DFT results

## HfVO4 in Cmmm, no. 65
DFT (PBEsol) results
electronic DOS in a window of about ±0.4 eV centered on the Fermi energy: 0.446 states/eV per atom
spin polarization near the Fermi level: 98.29 %
maximum local spin moment: 1.029 μ_B